Crystal & Space group & Case & Method & Remark & Result \\
\hline
Ba2SnGe & P21/m & - & r2SCAN+SOC & - & average DOS within approximately ±0.4 eV of the Fermi level 0.454 states/eV per atom \\
Al₄NPAs₂ & Pmm2 & neutral As-on-Al antisite defect (As_Al) (next to 1 N), 32-atom supercell & DFT (PBEsol) & - & average DOS within approximately ±0.4 eV of the Fermi level 0.063 states/eV per atom \\
Ba₂GeTe₅ & Cm & - & optB88-vdW & - & average DOS within approximately ±0.4 eV of the Fermi level 0.156 states/eV per atom \\
Ti12AgZn3 & P4/mmm & Li substituting for Zn (site 1 of 2), 1 in 6 & r2SCAN meta-GGA & - & average DOS within approximately ±0.4 eV of the Fermi level 1.274 states/eV per atom \\
LiRuO₃ & R-3c & - & HSEsol+SOC & doubtful: a missing or small moment may come from starting with too little spin, or none & average DOS within approximately ±0.4 eV of the Fermi level 0.286 states/eV per atom \\
La6Sn2Te3S & P-1 & neutral Sn-on-Te antisite (site 1 of 2), 36-atom cell & r2SCAN+rVV10 & - & average DOS within approximately ±0.4 eV of the Fermi level 0.339 states/eV per atom \\
TiCrCo₁₀ & P1 & - & DFT (PBEsol) & doubtful & average DOS within approximately ±0.4 eV of the Fermi level 1.198 states/eV per atom; spin polarization near EF -15.79 %; largest atomic spin magnetic moment 1.259 μ_B; energy of mixing ΔE_mix (reference states: CrCo₅ and TiCo₅, both in space group Cm) 1.088 meV per atom \\
Sn₂Si₃ & Cm & - & DFT (PBEsol) & - & average DOS within approximately ±0.4 eV of the Fermi level 0.106 states/eV per atom \\
Ti₂Rh₃Cu & P-3m1 & - & DFT (PBEsol) & - & average DOS within approximately ±0.4 eV of the Fermi level 0.431 states/eV per atom \\
ZrPt₂Se₄Te₂ & P3m1 & neutral Zr-on-Pt antisite defect (Zr_Pt) (next to 3 Se and 3 Te), 36-atom supercell & rVV10 & - & average DOS within approximately ±0.4 eV of the Fermi level 0.290 states/eV per atom \\
ScTiPd₆ & P4/mmm & neutral Pd vacancy defect (Vac_Pd) (next to 8 Pd and 4 Ti), 32-atom supercell & r2SCAN meta-GGA & doubtful & average DOS within approximately ±0.4 eV of the Fermi level 0.419 states/eV per atom \\
In₂CuMnS₄ & I-42m & In-site Zn (Zn_In), 1/8 substitution & HSE12s & doubtful: the cells may differ in a second way, such as a distortion that only some of them made, so their differences needn't come from the stated change & average DOS within approximately ±0.4 eV of the Fermi level 0.110 states/eV per atom; spin polarization near EF -13.13 %; total magnetization of the cell 19.75 μ_B \\